Computed values

r²SCAN gives Ti6TaAl5 in Cmmm a states at Fermi level with spin-orbit coupling of 0.79 per eV per atom and a cohesive energy with spin-orbit coupling of 4.79 eV/atom. r²SCAN gives YPt6Sn in P4/mmm a states at Fermi level with spin-orbit coupling of 0.50 per eV per atom. r²SCAN gives LaIrIn in P-62m a states at Fermi level with spin-orbit coupling of 0.77 per eV per atom. r²SCAN predicts that Li4AgPu3S8 in R-3m has a states at Fermi level with spin-orbit coupling of 0.71 per eV per atom. r2SCAN+rVV10 gives AuNb2Te4 in P3m1 a states at Fermi level with spin-orbit coupling of 0.52 per eV per atom. r²SCAN predicts that Co4NiPt in Pmmm has a states at Fermi level with spin-orbit coupling of 0.94 per eV per atom and a cohesive energy with spin-orbit coupling of 4.70 eV/atom. r²SCAN predicts that Ac5NpN6 in C2/m has a states at Fermi level with spin-orbit coupling of 0.28 per eV per atom. r²SCAN predicts that VIr in Cmmm has a states at Fermi level with spin-orbit coupling of 0.58 per eV per atom and a cohesive energy with spin-orbit coupling of 6.09 eV/atom. r²SCAN predicts that SrAuScSe3 in C2/m has a states at Fermi level with spin-orbit coupling of 0.002 per eV per atom. r²SCAN gives Ag4InSb in F-43m a states at Fermi level with spin-orbit coupling of 0.31 per eV per atom. r²SCAN predicts that Zr2TiPtN in P4/mmm has a states at Fermi level with spin-orbit coupling of 0.54 per eV per atom and a cohesive energy with spin-orbit coupling of 6.42 eV/atom. r2SCAN+rVV10 gives Ca3Y3MgTe8 in R-3m a states at Fermi level with spin-orbit coupling of 0.23 per eV per atom. r²SCAN predicts that Pd3AuSb8 in R-3 has a states at Fermi level with spin-orbit coupling of 0.30 per eV per atom. r²SCAN gives La21Fe8C12Bi7 in Fm-3m a states at Fermi level with spin-orbit coupling of 0.48 per eV per atom. r²SCAN gives TaRhPt2 in P4/mmm a states at Fermi level with spin-orbit coupling of 0.22 per eV per atom and a cohesive energy with spin-orbit coupling of 6.48 eV/atom. r²SCAN predicts that VW in Cmmm has a states at Fermi level with spin-orbit coupling of 0.94 per eV per atom and a cohesive energy with spin-orbit coupling of 6.18 eV/atom.